r2SCAN+rVV10 gives a gain peak (mostly the free O-H stretch of hydrogen-bonded OH2 bonded to La) in the infrared difference spectrum (after less before, reacting groups only, field normal to the surface, 20 cm-1 line width) of the step La-O-H* + Hf(NMe2)4 → La-O-Hf(NMe2)3* + HNMe2 (earlier: LaCp3 binds at O-H and loses Cp as CpH, then H2O replaces the grafted group's Cp with OH, releasing CpH (twice)) on α-cristobalite SiO2(101) with a single-silanol density of 4.9 nm⁻² (1.6 nm² cell) (remark: not checked against measurements; other bonds also changed, which the equation doesn't show; the product may have lower forms) an IR intensity gain per cell, expressed as a single line of equal peak height of 19 km/mol.
r2SCAN+rVV10 predicts that a gain peak (mostly the antisymmetric C-H stretch of CH3 bonded to Si) in the infrared difference spectrum (after less before, reacting groups only, field normal to the surface, 20 cm-1 line width) of the step O-H* + SiMe3(NMe2) → O-SiMe3* + HNMe2 on Si0.5Ge0.5(100), with OH on each dimer's Si and H on its Ge, on alternate sides of the row (1.2 nm² cell) (remark: not checked against measurements; one random arrangement of the alloy; the product may have lower forms) has an IR intensity gain per cell, expressed as a single line of equal peak height of 9.3 km/mol.
r2SCAN+rVV10 gives a gain peak (mostly the O-H stretch of weakly hydrogen-bonded OH bonded to Ga and In) in the infrared difference spectrum (after less before, reacting groups only, field normal to the surface, 20 cm-1 line width) of the step O-Si(SiCl3)Cl2* + H2O → O-Si(SiCl3)Cl(OH)* + HCl (earlier: Si2Cl6 binds at O-H and loses Cl as HCl; SiCl3 = trichlorosilyl) on amorphous InGaZnO4 surface carrying 6.9 × 10¹⁴ OH/cm² (1.2 nm² cell) (remark: not checked against measurements; one small patch, and a learned potential made the glass; the product may have lower forms) an IR intensity gain per cell, expressed as a single line of equal peak height of 5.1 km/mol.
r2SCAN+rVV10 gives a gain peak (mostly the O-H stretch of OH bonded to Ga; the lower in wavenumber of 2 such) in the infrared difference spectrum (after less before, reacting groups only, field normal to the surface, 20 cm-1 line width) of the step O-H* + MoO2Cl2 → O-MoO2Cl* + HCl on GaAs(110) with 1 ML OH atop surface Ga and 1 ML H atop surface As (one per site) (1.4 nm² cell) (remark: not checked against measurements; the product may have lower forms) an IR intensity gain per cell, expressed as a single line of equal peak height of 8.4 km/mol.
r2SCAN+rVV10 gives a gain peak (mostly the O-H stretch of weakly hydrogen-bonded OH bonded to two Al; the highest in wavenumber of 3 such) in the infrared difference spectrum (after less before, reacting groups only, field normal to the surface, 20 cm-1 line width) of the step Ru(dmbd)(CO)3 → Ru(dmbd)(CO)2* + CO (dmbd = 2,3-dimethylbutadiene) on hydroxylated α-Al2O3(0001), with 15.3 bridging OH per nm² (1.4 nm² cell) (remark: not checked against measurements; the product may have lower forms) an IR intensity gain per cell, expressed as a single line of equal peak height of 29 km/mol.
r2SCAN+rVV10 gives a gain peak (mostly the umbrella of CH3 bonded to Si) in the infrared difference spectrum (after less before, reacting groups only, field normal to the surface, 20 cm-1 line width) of the step SiMe3(NMe2) → SiMe3* + NMe2* on p(2×2) asymmetric-dimer phase of bare Si(100) (1.2 nm² cell) (remark: not checked against measurements; the product may have lower forms) an IR intensity gain per cell, expressed as a single line of equal peak height of 5.5 km/mol.
r2SCAN+rVV10 predicts that a gain peak (mostly the symmetric C-H stretch of CH3 bonded to N) in the infrared difference spectrum (after less before, reacting groups only, field normal to the surface, 20 cm-1 line width) of the step SiMe3(NMe2) → SiMe3* + NMe2* on p(2×2) asymmetric-dimer phase of bare Ge(100) (1.3 nm² cell) (remark: not checked against measurements; the product may have lower forms) has an IR intensity gain per cell, expressed as a single line of equal peak height of 8.6 km/mol.